| crystal | space group | case | theory | E_vac − EF [eV] |
|---|---|---|---|---|
| Sc2Au3Ag | P4mm | (110) surface, 9.9 Å film | HSE06 | 4.2 |
| Au4Pt | #87 | (101) surface plane, 3.4 Å thick | HSE06 | 5.2 |